Computed values

[r2SCAN+rVV10] Ru(0001) with 1.0 F per nm² on its terrace, etch step *RuF3 + *F → RuF4(g) (the Ru is an adatom, and takes F from the terrace), 1.01 nm² cell (remark: not checked against measurements; a structure isn't fully relaxed): reaction energy excluding product desorption = 0.50 eV, E(adsorbed product, lowest form found) − E(reactant state) = 0.38 eV
[rev-vdW-DF2//r2SCAN+rVV10] bare tungsten(110), reaction [C2H6N]* + AlMe2(OiPr) → Me* + [C2H6N]AlMe(OiPr) (AlMe2(OiPr) = isopropoxodimethylaluminium) at a full inhibitor layer of bis(dimethylamino)dimethylsilane (bound by SiMe2(NMe2)2 → SiC4H12N* + C2H6N*; 1.3 per nm²), 1.48 nm² cell (remark: not checked against measurements; the separated products may be too high): reaction energy to the fully separated products, referenced to the separated reactants = 0.75 eV
[ωB97M-V//r2SCAN+rVV10] methylated amorphous SiO2 as a model for SiOCH, with 2.8 Si–CH3 nm⁻² and 1.4 OH nm⁻², reaction O-H* + Ru(acac)2(CO)2 → O-Ru(acac)(CO)2* + Hacac (Ru(acac)2(CO)2 = bis(acetylacetonato)dicarbonylruthenium) at a full inhibitor layer of bis(dimethylamino)dimethylsilane (bound by SiMe2(NMe2)2 + H* → SiC4H12N* + C2H7N; 0.7 per nm²), 1.45 nm² cell (remark: not checked against measurements; one patch of a glass that a learned potential made; the slab may have a lower form): ΔE, separated reactants → adsorbed products = 0.17 eV, reaction energy to the fully separated products, referenced to the separated reactants = 1.54 eV
[optB88-vdW//rev-vdW-DF2] conversion of H2O* + I* into HI* + OH* on the Si-terminated IrSi(011) slab (bulk cell with b < a < c) (remark: not checked against measurements): reaction energy for separately adsorbed reactants and products = 0.42 eV
[r2SCAN+rVV10] amorphous Al2O3 with 7.2 OH per nm², reaction SnCl4 → SnCl3* + Cl*, 1.11 nm² cell (remark: not checked against measurements; one patch of a glass that a learned potential made; other bonds change too; the slab has a lower form): ΔE, separated reactants → adsorbed products = -1.19 eV
[HSE06-D3(BJ)//r2SCAN+rVV10] (2×1)-reconstructed Si(100) carrying one F on every dimer atom, etch step (*Ge)2SiF2 → the surface without it + SiF2(g) (SiF2 leaving; once the site has reacted with 1 F2; Ge in place of three of the site's Si neighbours), 1.18 nm² cell (remark: r2SCAN+rVV10 missed its lab check on desorption): overall reaction energy to the desorbed products = 2.97 eV, energy change on desorption of the gaseous product = 0.44 eV
[HSE06-D3(BJ)//r2SCAN+rVV10] amorphous Ta2O5 with 4.7 OH per nm², reaction O-H* + Hf(NMe2)4 → O-Hf(NMe2)3* + HNMe2 (Hf(NMe2)4 = tetrakis(dimethylamido)hafnium) at a full inhibitor layer of butanethiol (bound by BuSH + OH* → C4H9S* + H2O; 3.1 per nm²), less one molecule per cell,, 1.27 nm² cell (remark: not checked against measurements; one patch of a glass that a learned potential made; other bonds change too; the slab has a lower form): ΔE, separated reactants → adsorbed products = -3.56 eV, reaction energy to the fully separated products, referenced to the separated reactants = -1.81 eV
[optB88-vdW//r2SCAN+rVV10] amorphous HfO2 with 6.7 OH per nm², reaction OH* + PhSH → SPh* + H2O (PhSH = benzenethiol), 1.19 nm² cell (remark: not checked against measurements; one patch of a glass that a learned potential made): ΔE, separated reactants → adsorbed products = -1.01 eV, reaction energy to the fully separated products, referenced to the separated reactants = 0.73 eV, ΔE_r for non-interacting reactants going to non-interacting products, with the surface annealed = 0.49 eV, gaseous product desorption energy = 1.74 eV
[RPBE//rev-vdW-DF2] reaction MoHCp(CO)3* + O* → MoH(CO)3* + cyclo[CH(O)CHCHCHCH]* on Mo(110) (remark: this method puts whole depositions too far uphill): reaction energy for separately adsorbed reactants and products = 1.74 eV
[optB88-vdW//rev-vdW-DF2] hydrogen transfer from adsorbed SiH2OC(CH3)(CHC(CH3)(O)) to the Ru/Si-terminated (110) surface of CsCl-structured RuSi (forming SiHOC(CH3)(CHC(CH3)(O))* + H*) (remark: not checked against measurements): reaction energy for separately adsorbed reactants and products = 0.18 eV
[rev-vdW-DF2] reaction Al(EtCp)Cl* → Al(EtCp)* + Cl* on Al/Ni-terminated NiAl(110) (remark: this method puts whole depositions too far uphill): reaction energy for separately adsorbed reactants and products = 0.04 eV
[r2SCAN+rVV10] clean Si(001)-2x1 with its in-plane lattice constant changed by +1.5%, reaction Te (adatom) + Si (top layer) → Te (top layer) + Si (adatom) (an adatom's exchange into the top layer), 2.44 nm² cell (remark: not checked against measurements; a bare dimer is flat rather than buckled in some state; on this stretched face a flat dimer may be lower): energy of reaction = 0.92 eV, reaction energy to the product at the most stable site found = 0.53 eV
[optB88-vdW//rev-vdW-DF2] reaction CH2* + O* → CH* + OH* on the Pt(111) surface (remark: not checked against measurements): reaction energy for separately adsorbed reactants and products = -0.54 eV
[ωB97M-V//r2SCAN+rVV10] Si(001)-(2×1):H with a single Ge atom directly beneath the reaction site, reaction H(g) + H* → H2(g) (abstraction by a radical) at a surface Si atom, 2.36 nm² cell (remark: not checked against measurements): reaction energy with both reactants and products at infinite separation = -0.98 eV, reaction energy excluding product desorption (separated reactants to adsorbed products) = -1.01 eV, ΔE_des of the gaseous product = 0.03 eV
[r2SCAN+rVV10//rev-vdW-DF2] decomposition of surface-bound CHCNH2 to surface-bound CCNH2 and hydrogen adatom on Co(0001) (remark: not checked against measurements): reaction energy for separately adsorbed reactants and products = 0.34 eV
[rev-vdW-DF2//r2SCAN+rVV10] otherwise H-passivated 4H-SiC(0001) surface with bilayer-high steps, reaction F* + H* → HF(g) (recombinative desorption) at an atom of a step's edge and a top atom bonded to it (C-F and Si-H), 2.62 nm² cell (remark: not checked against measurements): reaction energy ΔE_r to the isolated products = 1.37 eV, surface reaction energy excluding product desorption = 0.78 eV, ΔE_des of the gaseous product = 0.59 eV